Calculations on indium on the silicon sublattice at the Si core of a basal 90° Shockley partial in hexagonal carborundum (space group #186) (4H polytype, Burgers vector 1/3⟨1-100⟩, line along ⟨11-20⟩, glide plane (0001), core structure: glide set, with the single-period reconstruction, one defect per 12.3 Å of line) with HSE06 on r2SCAN geometries (remark: the same calculation in r2SCAN missed its lab check in Si; the clean core has a lower form, which was corrected for) yield a binding energy to the dislocation in charge state -1 (positive = attractive) of 1.03 eV. Calculations on Zn_i at the undissociated 60° dislocation core in cubic elemental silicon (space group #227) (Burgers vector 1/2⟨110⟩, line along ⟨110⟩, glide plane (111), core structure: glide set, with a 5/7 ring and its core atoms paired along the line, one defect per 15.4 Å of line) with r2SCAN meta-GGA (remark: this method missed its lab check) yield a binding energy to the dislocation in charge state +1 (positive = attractive) of 1.14 eV and a binding energy to the dislocation in charge state 0 (positive = attractive) of 1.50 eV.